zinc blende ZnO with Na on 16.7% of the cation sites and Y on 16.7% of the cation sites, stress-free, one quasi-random Zn32Na8Y8O48 cell by HSE06 on r2SCAN+rVV10 geometries (remark: not checked against measurements) -> valence band offset relative to the wurtzite phase (anion-aligned) -0.31 eV, ΔE$_c$ relative to wurtzite (anion-aligned) -0.04 eV
the reaction Mo(C6H6)2* → Mo(cyclo[CCHCHCHCHCH])(C6H6)* + H* on Si-terminated tetragonal MoSi2(112) precovered with 1.2 C6H6 per nm², 1.65 nm² cell by harmonic transition-state theory on optB88-vdW//rev-vdW-DF2 (remark: the same calculation in rev-vdW-DF2 missed its lab check on clean surfaces' barriers; may be too fast, as any rise to the separated fragments isn't counted) -> decadic logarithm of the reactive sticking coefficient at 300 °C in the absence of blocking by the layer -4.6
bare rutile TiO2(110), ordered monolayer of the phosphonic acid C11H23O3P (R-PO(OH)2 → RPO3H* + H*, R = undec-10-enyl, H* on a surface anion), 3.49 molecules per nm², 2 per cell by rev-vdW-DF2 (remark: sensitive to the slab's thickness; protons moved, so the layer isn't quite the equation's product) -> number of gauche defects in the chains 0 per cell, average number of molecule–surface bonds 1.5 per molecule, average O–Ti bond length (molecule–surface) 2.08 angstrom
α-Al2O3 in R-3c, N on O's site next to interstitial Cu, charge +1, spin 1/2, about C1 symmetry by DD-PBE0 on HSE06 geometries -> spin population summed over all Al atoms 0.01 electrons, spin population summed over all Cu atoms 0.67 electrons, spin population summed over all N atoms 0.14 electrons, spin population summed over all O atoms 0.18 electrons